DFT results

Compound  Symmetry  Case  Method  Remark  Unpaired-electron count n_unp at a net charge of -1  Unpaired-electron count n_unp at a net charge of -2  Ga local moment for q = -1 (PAW sphere) [Bohr magnetons]
BiSbTe3  P2/m  Ga on Bi's site, an ordered alloy  r2SCAN+rVV10  a lower state may be missing  1  0.0  0.18